Computed values

- gaseous GaCl(OH), name: chloro(hydroxo)gallium: ωB97X-D3(BJ) internuclear separation R(Ga–Cl) 2.155 Å, internuclear separation R(Ga–O) 1.795 Å, angle between the Ga–Cl and Ga–O bonds 115 °
- gaseous GaCl2(OMe)⁻, doublet, anion of: dichloro(methoxo)gallium: ωB97X-D3(BJ) distance from central Ga to ligand Cl 2.274 Å, internuclear separation R(Ga–O) 1.848 Å, θ(Cl–Ga–Cl) 106 °, angle between the Ga–Cl and Ga–O bonds 107 °
- gaseous GaCl2(NH3)⁺, singlet, cation of: amminedichlorogallium: ωB97X-D3(BJ) distance from central Ga to ligand Cl 2.066 Å, internuclear separation R(Ga–N) 2.013 Å, θ(Cl–Ga–Cl) 140 °, angle between the Ga–Cl and Ga–N bonds 110 °